First-principles data

According to ωB97X-D3(BJ), the gas-phase oxidative addition IrCp(CO) + Cl2 → IrCpCl2(CO) has a Cl-Cl distance (broken bond, in the product) of 3.28 Å, a Cl-Cl Mayer bond order (broken bond, in the product) of 0.00, a Ir-Cl distance (shorter new bond in the product) of 2.34 Å, a Ir-Cl Mayer bond order (shorter new bond in the product) of 0.81, a Ir-Cl distance (longer new bond in the product) of 2.35 Å and a Ir-Cl Mayer bond order (longer new bond in the product) of 0.81.